Computed values

With r²SCAN, we obtain for the (111) surface of BAs [F-43m] (19.3 Å slab, cut between atomic planes 2.07 Å apart, with B outermost on one side and As on the other, reconstructed in a cell of 3.38 × 5.86 Å, on the side cut with As outermost, for the B atom 0.60 Å below the outermost atom) (remark: may depend on the slab's thickness) a QTAIM atomic charge of 0.16 e and a closest B-As contact of 2.044 Å. With r²SCAN, we obtain for the (100) face of PdSi (palladium monosilicide) [Pnma, no. 62] (MnP-type structure, axes b < a < c, 16.7 Å slab, a corrugated cut whose sides interlock by 0.03 Å, with Pd outermost on both sides, reconstructed in a cell of 6.13 × 6.91 Å, for the Si atom 0.52 Å below the outermost atom) a QTAIM atomic charge of 0.53 e and a d_min(Si-Si) of 2.437 Å.